{"formula": "monoclinic MoO₆Si₂", "sg": "C2/c", "xc": "r²SCAN+U", "formation energy per atom [eV per atom]": -2.68}
{"formula": "monoclinic Bi₇LaS₁₆", "sg": "Cm", "case": "without spin polarization", "xc": "vdW-DF-cx", "D_calc [g/cc]": 6.18}
{"formula": "monoclinic Co₅Pt₂", "sg": "C2/m", "xc": "r²SCAN", "magnetic moment [μ_B/atom]": 1.47}
{"formula": "orthorhombic AlCoRuSi", "sg": "Pmmm", "xc": "r²SCAN", "shear modulus [GPa]": 119, "E [GPa]": 303}
{"formula": "BaSrCa5Bi2SiO6", "sg": "Cmcm", "xc": "r²SCAN", "D_calc [g/cc]": 4.75, "formation energy ΔE_cp relative to the most competing phases [meV atom⁻¹]": 25, "cohesive energy per atom [eV per atom]": 5.14}
{"formula": "Sc3WRe5", "sg": "P63/mcm", "xc": "r²SCAN", "magnetic moment [μ_B/atom]": 0.00}
{"formula": "rhombohedral Cr₇Ga₂Te₁₆", "sg": "R3̄m", "xc": "r²SCAN+rVV10", "volume [Å^3/atom]": 27.2}
{"formula": "tetragonal HfRh₂Sn(100) surface", "sg": "I4/mmm", "xc": "r²SCAN", "surface energy γ [J/m²]": 1.32}
{"formula": "orthorhombic Ca₂LiRh₂", "sg": "Immm", "xc": "r²SCAN", "magnetic moment [μ_B/atom]": 0.00}
{"formula": "tetragonal Lu₃NiRh₂", "sg": "P4/mmm", "xc": "r²SCAN", "computed band gap E_g [eV]": 0.00}
{"formula": "tetragonal Bi₁₅Te₁₇Y₁₆", "sg": "P4̄2m", "xc": "r²SCAN+rVV10", "formation energy per atom [eV per atom]": -1.22}
{"formula": "GaAl3Te4", "sg": "P3m1", "xc": "r²SCAN+rVV10", "formation energy per atom [eV per atom]": -0.44}
{"formula": "trigonal Mn₂O₁₃Se₄", "sg": "P3̄", "xc": "r²SCAN+U+rVV10", "computed band gap E_g [eV]": 1.03}
{"formula": "BiO(AsO4)", "sg": "C2/c", "xc": "r²SCAN+rVV10", "volume [Å^3/atom]": 14.5}
{"formula": "Li3Ag2AuGa6O12", "sg": "C2/m", "case": "(001) surface", "xc": "r²SCAN", "surface energy γ [J/m²]": 1.07}
{"formula": "rhombohedral Li₂Ni₅O₆", "sg": "R3̄m", "xc": "r²SCAN+U+rVV10", "remark": "the magnetic order is undecided", "maximum magnetic moment on an individual atom [Bohr magnetons]": 1.68, "saturation magnetization [T]": 0.00, "E(lowest non-FM order) − E(FM) [meV per magnetic atom]": -88}